Calculated properties

HSE06 ΔSCF predicts that an Al atom (bonded to 4 O at 1.75 to 1.96 Å and 1 As at 2.53 Å; 1.7 Å into the amorphous Al2O3 from the interface) in a stack of Al2O3 on (110) In0.5Ga0.5As (remark: atoms' shifts narrowly missed their lab check; one small model of the interface; the alloy is an ordered stand-in; the frozen core made Al's shifts 12% off in test molecules) has a ΔE_B(Al 2p) referenced to the average line position inside the a-Al2O3 layer of -0.80 eV.
PBEsol ΔSCF on r²SCAN geometries gives a P atom occupying a N lattice site (P_N) in w-AlN (charge 0, atom: Al with 3 N at 1.87 to 1.88 Å and 1 P at 2.18 Å, 2.2 Å from the defect) (remark: such values missed their lab check, which had only other elements) a binding-energy shift of the Al 2p photoemission peak from its position in the defect-free material of -0.46 eV.
PBEsol ΔSCF on HSE06 geometries gives an Al atom (bonded to 1 H at 1.80 Å and 5 O at 1.87 to 2.03 Å; bonded to the added H; 4.2 Å into the amorphous Al2O3 from the interface at the N face (000-1) of GaN) at interstitial H (charge -1; 5.0 Å into the amorphous Al2O3 from the interface at the N face (000-1) of GaN) in a stack of Al2O3 on GaN(0001) (remark: atoms' shifts narrowly missed their lab check; one small model of the interface; the glass has partly ordered; the frozen core made Al's shifts 12% off in test molecules) a change in the same atom's Al 2p binding energy on introducing the defect of -0.79 eV, a contribution of initial-state effects to the aluminum 2p XPS shift compared with the same atom without the defect of -0.59 eV and a contribution of final-state screening to the aluminum 2p XPS shift compared with the same atom without the defect of -0.20 eV.
HSE06 ΔSCF on r²SCAN geometries gives Al on Si's site next to C on Si's site in diamond cubic Si in Fd-3m (charge -1, atom: Al with 1 C at 2.09 Å and 3 Si at 2.47 Å, part of the defect) (remark: such values missed their lab check, which had only other elements; one k-point can split like atoms by about 0.3 eV) an Al 2p core-level binding energy shift relative to substitutional Al on the Si site in charge state -1 of 0.73 eV.
HSE06 ΔSCF predicts that an Al atom (bonded to 4 O at 1.69 to 1.99 Å; 3.2 Å from the defect's centre; 1.2 Å into the amorphous Al2O3 from the interface) at an O vacancy with added 2 H (charge +4; 0.3 Å into the amorphous In3GaZn2O8 from the interface) in a stack of amorphous Al2O3 on amorphous In3GaZn2O8 (remark: atoms' shifts narrowly missed their lab check; one small model of the interface; includes a wider rearrangement of the stack; the passivant doesn't stay bonded at the defect; a lower structure may be missing; the frozen core made Al's shifts 12% off in test molecules) has a change in the same atom's Al 2p binding energy on introducing the defect of 1.55 eV.
PBEsol ΔSCF on HSE06 geometries predicts that an Al atom (bonded to 3 N at 1.89 to 1.98 Å and 1 Ga at 2.68 Å; 1.8 Å from the defect's centre; 6.2 Å into the Al0.25Ga0.75N from the interface at the Ga face (0001) of Al0.25Ga0.75N) at an N vacancy (charge -1; 6.1 Å into the Al0.25Ga0.75N from the interface at the N face (000-1) of Al0.25Ga0.75N) in a stack of Al2O3 on (0001) Al0.25Ga0.75N (remark: atoms' shifts narrowly missed their lab check; one small model of the interface; the glass has partly ordered; the frozen core made Al's shifts 12% off in test molecules) has an Al 2p binding energy shift referenced to the average in the interior of defect-free Al0.25Ga0.75N of -0.55 eV, an initial-state part of ΔE_B(Al 2p) w.r.t. the mean E_B of interior sites in Al0.25Ga0.75N with the defect absent of -0.01 eV and a final-state contribution to the Al 2p binding-energy shift relative to the mean line inside defect-free Al0.25Ga0.75N of -0.54 eV.
PBEsol ΔSCF on r²SCAN geometries predicts that a C–vacancy defect pair (C_Al–V_O) in alpha-Al2O3 in R-3c (charge +3, atom: Al with 5 O at 1.75 to 1.97 Å, 2.1 Å from the defect) (remark: such values missed their lab check, which had only other elements) has a binding-energy shift of the Al 2p photoemission peak from its position in the defect-free material of 1.60 eV.
PBEsol ΔSCF on r²SCAN geometries gives an Al atom (bonded to 4 O at 1.85 to 1.99 Å; 1.6 Å from the defect's centre; 3.1 Å into the amorphous Al2O3 from the electrode's outer plane) at an O vacancy (2.0 Å into the amorphous Al2O3 from the electrode's outer plane) in a stack of amorphous Al2O3 between TaN(001) electrodes with 4.8 more O per nm² (remark: atoms' shifts narrowly missed their lab check; one small model of the interface; the stack has a lower, rebuilt form; a lower structure may be missing; the shift's zero is unsure by a few tenths of an eV; the frozen core made Al's shifts 12% off in test molecules) an Al 2p core-level shift (CLS) referenced to the average binding energy 3 to 5.5 Å from the metal in amorphous Al2O3 with the defect absent of -1.28 eV, a frozen-orbital (initial-state) contribution to the Al 2p BE shift relative to the mean line of defect-free amorphous Al2O3 at 3–5.5 Å from the metal of 0.16 eV and a final-state contribution to the Al 2p core-level shift relative to the average line 3 to 5.5 Å from the metal in defect-free amorphous Al2O3 of -1.44 eV.
PBEsol ΔSCF on HSE06+D3(BJ) geometries predicts that an Al atom (bonded to 4 O at 1.74 to 1.81 Å; 5.7 Å into the amorphous Al2O3 from the interface) in a stack of amorphous Al2O3 on the (001) surface of SnO (remark: atoms' shifts narrowly missed their lab check; one small model of the interface; the frozen core made Al's shifts 12% off in test molecules) has a ΔE_B(Al 2p) referenced to the average line position inside the a-Al2O3 layer of 0.00 eV, a ΔE_B(Al 2p, initial state) relative to the amorphous Al2O3 interior mean of -0.04 eV and a final-state part of the Al 2p CLS (vs. a-Al2O3 interior mean) of 0.04 eV.
PBEsol ΔSCF on HSE06 geometries gives an Al atom (bonded to 4 O at 1.74 to 1.82 Å; 6.5 Å into the amorphous Al2O3 from the interface) in a stack of Ga-terminated GaAs(001)/Al2O3 heterostructure (remark: atoms' shifts narrowly missed their lab check; one small model of the interface; the frozen core made Al's shifts 12% off in test molecules) a ΔE_B(Al 2p) referenced to the average line position inside the a-Al2O3 layer of -0.04 eV, a ΔE_B(Al 2p, initial state) relative to the amorphous Al2O3 interior mean of -0.10 eV and a final-state part of the Al 2p CLS (vs. a-Al2O3 interior mean) of 0.06 eV.
r²SCAN ΔSCF on HSE06 geometries predicts that an Al atom (bonded to 4 O at 1.71 to 1.81 Å; 1.9 Å into the amorphous Al2O3 from the interface) in a stack of Al2O3 on Ga-terminated GaSb(001) (remark: atoms' shifts narrowly missed their lab check; one small model of the interface; the frozen core made Al's shifts 12% off in test molecules) has a ΔE_B(Al 2p) referenced to the average line position inside the a-Al2O3 layer of -0.74 eV.
PBEsol ΔSCF on HSE06 geometries predicts that an Al atom (bonded to 5 O at 1.75 to 2.15 Å and 1 Cl at 2.26 Å; bonded to the added Cl; 2.9 Å into the amorphous Al2O3 from the interface) at an O vacancy with added Cl (charge +1; 5.2 Å into the amorphous Al2O3 from the interface) in a stack of all-amorphous Al2O3-on-InGaZnO4 stack (remark: atoms' shifts narrowly missed their lab check; one small model of the interface; the frozen core made Al's shifts 12% off in test molecules) has an Al 2p binding energy shift relative to the average inside the defect-free amorphous Al2O3 of 0.69 eV, an Al 2p initial-state shift with respect to the average binding energy in the interior of the amorphous Al2O3 without the defect of 0.86 eV and an Al 2p CLS, screening part (ref. mean line inside defect-free a-Al2O3) of -0.17 eV.